First-principles data

asymmetric 51.7° grain boundary (6 -8 5)/(2 0 -1) (Σ25) in fluorite CoSi2 by r2SCAN (remark: may depend on the cell's size) -> area-normalised excess volume 0.16 Å, nearest-neighbor Si-Si distance (shortest) 2.30 Å, shortest silicon-cobalt distance 2.16 Å, nearest-neighbor Co-Co distance (shortest) 2.49 Å
γ-titanium monoaluminide, DFT-r2SCAN optimised crystal structure by r2SCAN -> ballistic-limit conductance per cross-sectional area, current crossing the (001) plane 0.707 ×10¹⁵ S/m², ballistic-limit conductance per cross-sectional area, current crossing the (100) plane 0.838 ×10¹⁵ S/m², ballistic-limit conductance per cross-sectional area, current crossing the (110) plane 0.852 ×10¹⁵ S/m², ballistic-limit conductance per cross-sectional area, current crossing the (101) plane 0.838 ×10¹⁵ S/m², ballistic-limit conductance per cross-sectional area, current crossing the (111) plane 0.853 ×10¹⁵ S/m²
dihafnium silicide in #140, randomly distributed Si_Hf substitutional defects, 9% of Hf sites, equivalent to 6.2 per 100 total lattice sites by LDA on PBEsol geometries -> density of states at the Fermi level 0.43 states/(eV atom)
(001)-oriented silicon (2×1 surface, bare apart from the active site), band of the bend of SiH bonded to Ge and two Si (the lower in wavenumber of 2 such; one mode per cell) at the reacting site before the step H* + Cl* → HCl(g) (at the two atoms of one dimer (Si-H and Ge-Cl)), 2.4 nm² surface cell by PBEsol -> harmonic normal-mode frequency 554 cm^-1
HfO₂:Bi (Pca2₁, 6.25% cation-site substitution, 1.56% of O sites vacant for charge balance), zero stress, single Hf₃₀Bi₂O₆₃ SQS, lowest-energy unconstrained switching path found, 32 f.u. reversed by LDA (remark: not checked against measurements) -> activation barrier for ferroelectric switching 48.1 meV per formula unit
the gas-phase ion-pair formation e⁻ + MnMe(CO)3 → MnMe(CO)2⁻ + CO⁺ + e⁻ by PBE0-D3(BJ)//ωB97X-D3(BJ) (remark: not checked against measurements; the double hybrid and the other functionals disagree; a ground state's spin is unsure) -> 0 K thermochemical limit for the reaction 13.38 eV
amorphous HfO2 on amorphous InGa3Zn2O8, O atom (bonded to 3 Hf at 2.05 to 2.11 Å; 4.0 Å from the defect's centre; 3.9 Å into the amorphous HfO2 from the interface) at an O vacancy (charge +2; 5.8 Å into the amorphous HfO2 from the interface) in a stack by PBEsol ΔSCF on HSE06 geometries (remark: atoms' shifts narrowly missed their lab check; one small model of the interface) -> EB(O 1s, with defect) − EB(O 1s, same atom without defect) 0.46 eV, O 1s initial-state shift referenced to the same atom without the defect 0.47 eV, core-hole screening contribution to the O 1s shift with respect to the same atom in the absence of the defect -0.01 eV
zinc-blende InAs in F-43m, Pd on In's site by DD-RSH-CAM -> shortest Pd–As bond length, q = 0 2.45 Å, Δr(Pd) from the lattice site, q = 0 0.04 Å, shortest Pd–As bond length, q = -1 2.46 Å, Δr(Pd) from the lattice site, q = -1 0.07 Å
BH* on Ru(101̄5) by r2SCAN+rVV10//rev-vdW-DF2 (remark: the same calculation in rev-vdW-DF2 missed its lab check) -> ΔEf [BH₃(g)/H₂(g) reference] -2.46 eV
elementary step Mo(cyclo[CCHCHCHCHCH])(C₆H₆)(ads) → Mo(C₆H₆)(ads) + cyclo[CCHCHCHCHCH](ads) on the Mo(111) surface by harmonic transition-state theory on r2SCAN+rVV10//rev-vdW-DF2 (remark: the same calculation in rev-vdW-DF2 missed its lab check on barriers) -> log10 k_fwd (s⁻¹) at 200 °C 12.0, log10 k_fwd (s⁻¹) at 300 °C 12.0, log10 k_fwd (s⁻¹) at 400 °C 12.1, log10 of the reverse rate constant in s⁻¹ at 300 °C, per site at unit coverages 9.2
atomic I adsorbed on Si-terminated MnP-type RhSi(011) (axes b < a < c) by optB88-vdW//rev-vdW-DF2 (remark: the same calculation in rev-vdW-DF2 missed its lab check on binding energies) -> ΔG_ads (harmonic approximation, 200 °C, 10 Pa) -1.56 eV, ΔG_ads (harmonic approximation, 300 °C, 10 Pa) -1.35 eV, ΔG_ads (harmonic approximation, 400 °C, 10 Pa) -1.15 eV
Nb on Mo's site in free-standing monolayer MoS2 (2H) under 2% biaxial compression by HSE06 (remark: not checked against measurements) -> E_form (neutral) relative to body-centered cubic Nb and Mo -0.09 eV
amorphous gallium zinc oxide with an atomic Ga:Zn ratio of 2:1, O atom (bonded to 2 Ga and 1 Zn at 1.82 to 2.06 Å), quenched sample no. 2, free of defects by r2SCAN with semicore states (remark: such values missed their lab check; a learned potential made the glass) -> electric quadrupole coupling constant C_Q of the O-17 nucleus 5.39 MHz
CH₃C(N)NH₂ on the Al/Co-terminated (110) surface of CoAl by rev-vdW-DF2 -> total net Bader charge summed over the adsorbate atoms -1.19 e, change in work function due to adsorption of one adsorbate per 0.91 nm² -1.08 eV, top harmonic vibrational frequency of the adsorbed species 3382 cm^-1
gas-phase dissociation Pd(allyl)F → PdF + allyl by CCSD(T)//ωB97X-D3(BJ) (remark: not checked against measurements) -> BDE(0 K) 3.07 eV
B2 ScAu, DFT-r2SCAN optimised crystal structure by LAK (remark: the lattice has imaginary phonons at 295 K in one or more functionals) -> ballistic-limit conductance per cross-sectional area, current crossing the (001) plane 0.686 ×10¹⁵ S/m², ballistic-limit conductance per cross-sectional area, current crossing the (110) plane 0.796 ×10¹⁵ S/m², ballistic-limit conductance per cross-sectional area, current crossing the (111) plane 0.863 ×10¹⁵ S/m²
vacuum-separated ZrO₂ (001) slab containing 6 cation planes and constructed from the tetragonal structure (space group P42/nmc), orientation given for a 3.6 × 3.6 × 5.2 Å bulk cell, each surface carrying 3 adsorbed H₂O per 26 Å² by HSE06 on r2SCAN+rVV10 geometries (remark: the same calculation in r2SCAN+rVV10 missed its lab check; the film left that phase as it relaxed, and what it became depends on the search) -> integral adsorption energy per H₂O, starting from the uncovered film (negative for exothermic uptake) -0.916 eV
ZrO₂ (polar orthorhombic, No. 29) doped with Sc and V on 6.25% and 6.25% of the cation sites respectively, no applied stress, one SQS realization with cell contents Zr₂₈Sc₂V₂O₆₄ by LDA (remark: not checked against measurements) -> lattice parameter a 5.220 Å, lattice constant b 4.988 Å, c-axis lattice constant 5.023 Å
amorphous InGaZnO₄ generated with a cooling rate of 3 K/ps, O atom (neighbours Ga at 1.84 Å (which has 5 O), Zn at 2.01 Å (4 O), In at 2.13 Å (6 O), In at 2.30 Å (5 O); 3.32 Å from the defect) at an O vacancy holding one H (charge -1; as H on metal; the missing O was bonded to 2 In and 1 Ga; nearest metals Ga at 1.7 Å, In at 1.8 Å, In at 2.2 Å, Ga at 3.3 Å and Zn at 3.5 Å) by r2SCAN (remark: such values missed their lab check; a learned potential made the glass; it may ionize in a larger cell; metals trap two of the electrons, and in HSE06 such forms are almost never as stable as charge +1) -> electric quadrupole coupling constant C_Q of the O-17 nucleus -2.96 MHz, ηQ 0.36
SiHCl₃ adsorbed on α-cristobalite SiO₂(101) with 2.4 –OSi(CH3)3 and 2.4 –OH per nm², molecular adsorption, coverage 0.61 nm⁻² by r2SCAN+rVV10 (remark: one of several forms of this termination) -> q_ads (Bader, net) 0.00 e, VL shift upon adsorption 0.05 eV
reaction NH₂OH + W(O)₂(OH)(OW(O)₂(OH)) → W(O)₂(OH)(ONH₂) + W(O)₂(OH)₂ in aqueous solution, 1 M in pure H2O, no dissociation, no explicit solvent waters by LC-ωPBE-D3(BJ)/SMD//B3LYP-D4 (remark: checked against only a few measurements) -> Gibbs free energy of reaction at 25 °C -19.9 kJ/mol
S-for-Ni substitution at the (111) twin interface in MnP-type NiSi, area per solute atom of 1.14 nm² by RPBE (remark: not checked against measurements; the cut leaves faces that lie above the crystal's plain ones) -> Rice-Wang change in work of separation per solute atom, solute left in its as-cleaved position (negative if embrittling) -2.27 eV
non-crystalline In–Ga–Zn oxide with [In]:[Ga]:[Zn] = 2:1:3, O atom (bonded to 2 In and 1 Ga; 2.61 Å from the defect) at interstitial H (charge -1; as H on metal; nearest metals Ga at 1.6 Å, Ga at 2.0 Å, Zn at 2.6 Å, Zn at 3.1 Å and In at 3.3 Å) by LAK on r2SCAN geometries (remark: such values missed their lab check; a learned potential made the glass; usually not the lowest form at this charge) -> electric quadrupole coupling constant C_Q of the O-17 nucleus 4.42 MHz
one Li atom on a free-standing graphene membrane with a N-substituted one-ring nanopore (6 C atoms missing, 6 rim atoms replaced by N) by r2SCAN+rVV10 (remark: not checked against measurements; the atom falls into the opening, which then holds it; leaving the opening costs more) -> through-sheet diffusion barrier from where the atom lands 0.00 eV
tantalum mononitride in #225, randomly distributed O_N substitutional defects, 24% of N sites, equivalent to 12.0 per 100 total lattice sites, no thermal vibrations, isotropic average by LDA + Kubo-Greenwood on PBEsol geometries (remark: not checked against measurements; the perfect host distorts too; part may come from the host's own distortion; the lattice partly rebuilt itself on relaxing; a cell changed shape, which a film might not allow) -> residual resistivity ρ0 182 uOhm cm, concentration-normalised residual resistivity of the defects 15 μΩ cm per % of sites
gas-phase reaction GaH2(NH2) → GaH(NH2) + H by a collision-limit estimate on ωB97M(2)//PBE0-D3(BJ) (remark: not checked against measurements) -> log₁₀ of the upper-bound high-pressure-limit rate coefficient in s⁻¹ at 200 °C -20.9, log₁₀ of the upper-bound high-pressure-limit rate coefficient in s⁻¹ at 300 °C -14.2, log₁₀ of the upper-bound high-pressure-limit rate coefficient in s⁻¹ at 400 °C -9.6
Zr(NMe2)4 adsorbed on 4H-SiC(0001), with one OH on each top Si atom, molecular adsorption, coverage 1.02 nm⁻² by HSE06-D3//r2SCAN+rVV10 (remark: not checked against measurements; an idealized termination; at best metastable, as a reacted form is lower in r2SCAN+rVV10) -> binding energy to the surface (negative if bound) -0.98 eV
nitrogen vacancy point defect sitting on the 180° wall between polar domains, wall plane (101̄0), in AlN with the wurtzite (B4) structure, zigzag inversion domain boundary IDB*, +4% biaxial strain in the basal plane, charge state +1, one defect per 94 Å² of wall area, wall kept planar as it moves by PBEsol on r2SCAN+rVV10 geometries (remark: not checked against measurements) -> clean-wall barrier for an equal wall area 1.765 eV
silicon carbodiimide nitride in #41, Cl interstitial (Clᵢ) by DD-RSH-CAM (remark: a lower state may be missing; this method missed its lab check on levels) -> zero-phonon line (ZPL) for electron capture at q = 0 4.76 eV, lattice relaxation energy for electron capture by the 0 charge state 1.38 eV, average phonon energy ⟨ħω⟩ for electron trapping at a defect of charge 0 77 meV, classical electron capture barrier for charge state 0 2.05 eV, peak photon energy emitted if electron capture by the 0 charge state is radiative 3.37 eV, emission linewidth at 300 K for electron capture by the 0 charge state 0.81 eV
thermal ALD of PtSi on Si-terminated PtSi(011) (b < a < c setting) using sequential PtCl₂(CO)₂, Si₂Cl₆ and H₂ pulses, doses: 10 Pa for 2 s then 100 Pa for 10 s then 100 Pa for 10 s, with 5 s purges by a mean-field microkinetic model on RPBE//rev-vdW-DF2 (worse than guessing on published processes) (remark: this model missed its lab check; growth from the precursor alone may be false; the model has no sink for the precursor's carbon, so any that stays limits growth; some by-products' volatility is assumed; saturation is unsure, as dense layers rebuild the surface; no growth of PtSi, with solid C favoured; that may be false, as this functional puts deposition too far uphill) -> net areal density of Pt atoms added per cycle at 200 °C 0.00 atoms/nm², net areal density of Si atoms added per cycle at 200 °C 0.00 atoms/nm²
W in Pm-3n, O migration by the interstitial mechanism, at the highest saddle for diffusion in three dimensions, O next to 5 W by r2SCAN -> QTAIM atomic charge q(O) -1.26 e, volume of the O atom's Bader basin 7.9 Å3
romarchite (stannous oxide), Cr interstitial (Crᵢ) by DD-RSH-CAM -> shortest Cr–O bond length, q = +1 1.95 Å, shortest Cr–O bond length, q = 0 1.96 Å